First-principles data

Formula; Symmetry; System; Method; Result
CrTiNbO6; P3; (10-12) surface; r²SCAN; surface energy σ 1.3 J/m2
SnPtLu; F-43m; -; r²SCAN; calculated E_g 0.0 eV
TiO4Se; P212121; -; DD-RSH-CAM with spin-orbit coupling; calculated DD-RSH-CAM direct–fundamental gap difference E_g,dir − E_g 0.40 eV
CoMnGe; Pnma; -; r²SCAN; "elastic shear modulus 64.8 GPa; Young modulus 170 GPa"
ZnY5Se4(110); I4/m; -; r²SCAN; surface energy σ 0.8 J/m2
Pt3NiH2; R-3m; -; r²SCAN; cell volume per atom 10 Å^3/atom
Ni2SiO4; Fd-3m; temperature: 300; r²SCAN+U; "four-phonon scattering fraction for heat-carrying modes at 300 K from the Boltzmann transport equation with r2SCAN+U 3.0 %; Λ_50 (r2SCAN+U phonon BTE, 300 K) 122.4 nm"
InCu3; Fm-3m; -; LDA; cell volume per atom 13 Å^3/atom